| Formula | System | Functional | d_min(Zr–O) [angstrom] | Maximum Zr–O bond length [angstrom] | Length of the Zr-O bond to the adsorbed species [angstrom] |
|---|---|---|---|---|---|
| ZrO2(-111) (monoclinic, clean surface) | surface Zr atom (bonded to 6 O, and to O of the adsorbate; 1.4 Å below the adsorbate-free surface's top heavy atom; one of 3 alike) beside intact adsorbed W(CO)6, surface coverage 0.75 nm⁻² | r²SCAN+rVV10 | 2.07 | 2.16 | 2.46 |